r²SCAN+U run on Sr2ScWO6 (#2) finished: energy separation to the next valence band of the same spin = 2.28 eV
r²SCAN+rVV10 run on Ca2MnTe3 (#63) finished: energy separation to the next valence band of the same spin = 0.00 eV